Simulation summary

According to r²SCAN+D4, C₄HNBr₃ (P-1) has a net magnetic moment μ of 0.00 μB/atom.

According to DFT-r2SCAN, BaAg₂TiSe₄ (Ama2) has a net magnetic moment μ of 0.00 μB/atom.

According to DFT-r2SCAN, Li6IrO6 (R-3) has a net magnetic moment μ of 0.00 μB/atom.

At the DFT-r2SCAN level, KMnS₂ (C2/c) shows a net magnetic moment μ of 0.00 μB/atom.

According to r²SCAN+rVV10, CsTlCd3Te4 (Ima2) has a net magnetic moment μ of 0.00 μB/atom.

At the r²SCAN+rVV10 level, ordered K₀.₅Li₀.₅PS₃ (P1) shows a net magnetic moment μ of 0.00 μB/atom.

At the DFT-PBE level, CsAl₂I₇ (Fdd2) shows a net magnetic moment μ of 0.00 μB/atom.

According to r²SCAN+rVV10, CeCuNSe (P4/nmm) has a net magnetic moment μ of 0.00 μB/atom.

At the r²SCAN+rVV10 level, Rb₂PtI₂Br₄ (I4/mmm) shows a net magnetic moment μ of 0.00 μB/atom.

At the rev-vdW-DF2 level, ordered Se₂I₀.₅Br₀.₅ (P1) shows a net magnetic moment μ of 0.00 μB/atom.

According to r²SCAN+U, Cu₂CoSiO₅ (C2/m) has a net magnetic moment μ of 0.00 μB/atom.

According to DFT-r2SCAN, LiMnAs (Fddd) has a net magnetic moment μ of 0.00 μB/atom.

At the DFT-r2SCAN level, BaAlO(BO₃) (Pnma) shows a net magnetic moment μ of 0.00 μB/atom.

At the r²SCAN+rVV10 level, Ag₂MnTe₂ (Ibam) shows a net magnetic moment μ of 0.00 μB/atom.

According to DFT-r2SCAN, Yb₇Au₃ (P6₃mc) has a net magnetic moment μ of 0.00 μB/atom.

According to DFT-r2SCAN, Y₂NiAuAl₆ (P4mm) has a net magnetic moment μ of 0.00 μB/atom.